Calculated properties

Formula	Space group	System	Theory	Remark	Result
C	Fd-3m	interstitial B, net spin 1 μB at charge 0 and 0 μB at charge -1	HSE06 hybrid DFT	the same atoms are lower as another defect; may be a broken-symmetry spin state; it has rearranged away from the named sites; such values missed their lab check	emission width at 0 K (electron capture at charge 0) 0.31 eV; emission width at 0 K (hole capture at charge -1) 0.29 eV
water-induced rupture of the Ge–Ge bond in the model germanium cluster GeH(OH)$_2$-GeH$_3$ with the aid of NH$_3$ in aqueous medium	-	with 3 extra explicit water molecules and 1 M etchant, via an associative route	ωB97M-V/SMD//B3LYP-D4	this method missed its lab check	electronic energy of the reactant complex relative to the separated reactants -44.8 kJ/mol; electronic energy of the first transition state relative to the separated reactants (Ge-O forms and H transfer) -3.8 kJ/mol; electronic energy of the first intermediate relative to the separated reactants (adduct) -17.2 kJ/mol; electronic energy of the second transition state relative to the separated reactants (Ge-Ge breaks) 34.4 kJ/mol; electronic energy of the second intermediate relative to the separated reactants (with the bond broken and a new group on the center) 21.9 kJ/mol; electronic energy of the third transition state relative to the separated reactants (H transfer) 56.0 kJ/mol
an extra Co atom in amorphous SiOₓ with x = 1.75	-	charge +3, Fermi level at mid-gap, mean over cells' lowest sites	HSE06 on r²SCAN geometries	not checked against measurements; the glass is a bond-switching model; charge or spin leaves the guest in some cells	solution energy (against a free Co atom) 4.28 eV
In diffusion along the Ir(111)/Ti-terminated TiN(111) coincidence interface	-	commensurate 16:13 interface supercell, rotated 13.9°, TiN strained 0.8%/0.8%	r2SCAN meta-GGA	this method missed its lab check; an idealized interface; metastable, as the host can rebuild around the defect	migration barrier of the pair of substitutional In and a vacancy on Ir sites (along [-101]) 2.55 eV; migration barrier of the pair of substitutional In and a vacancy on Ir sites (along [1-21]) 2.55 eV
4H-carborundum	P6$_3$mc, hexagonal	($\mathrm{F_{i}}$–$\mathrm{Si_{C}}$) defect complex, 4H polytype, charge 0, spin 1/2, on the hexagonal site of C, about Cs symmetry, nucleus: F with 4 Si at 1.90 to 2.07 Å, part of the defect, 1.9 Å from the atom with the most spin	r²SCAN on HSE06 geometries	this charge is never the stable one	net spin on the atom (in its Voronoi cell) 0.074 electrons
silicon-rich hydrogenated amorphous silicon nitride (SiN:H) with 13% H (modelled as Si52N56H16)	-	reaction Si-H + HBr → Si-Br + H2 of one molecule with one Si-H bond, at one 1.5 Å bond picked for a low transition state and for a low product, with the attacked Si bonded to 1 H, 2 N and 1 Si, and the leaving H to 1 Si	PBE0-D3(BJ) on r²SCAN+rVV10 geometries	the same calculation in r2SCAN+rVV10 missed its lab check on reaction energies; the glass is a bond-switching model	reaction energy (from the free gas and the empty glass, with the by-product removed to the gas, negative if favourable) -1.40 eV
H diffusion in bulk hcp Ti	-	-	r2SCAN meta-GGA	this method missed its lab check	activation energy including any defect formation 0.55 eV
(V_O + H) near the interface of amorphous SiO$_2$ with overlying orthorhombic Hf$_{0.5}$Zr$_{0.5}$O$_2$(100)	-	offset 1.8 Å from interface no. 2 toward the interior of the orthorhombic Hf$_{0.5}$Zr$_{0.5}$O$_2$	r2SCAN meta-GGA	one site in one model; the passivant doesn't stay bonded at the defect; its depth differs with its charge; not checked against measurements	binding energy (positive if bound) relative to interstitial H 6.2 Å into the orthorhombic Hf0.5Zr0.5O2 (Fermi level at the VBM of orthorhombic Hf0.5Zr0.5O2) 0.91 eV; binding energy (positive if bound) relative to interstitial H 6.2 Å into the orthorhombic Hf0.5Zr0.5O2 (Fermi level at mid-gap of orthorhombic Hf0.5Zr0.5O2) 0.91 eV